DFT results

* ordered MgSn$_{0.5}$Ge$_{0.5}$O$_{3}$ in No. 146: PBE+D3 mean electron mass 0.31 electron masses